At the SevenNet-l3i5 (machine-learned potential) level, tetragonal Be3FeCoZn3 (P-4m2) shows a volume of 11.0 Å³ per atom.
At the DFT (PBE) level, NbMoTa2S8 (Pmmm) shows a volume of 20.0 Å³ per atom.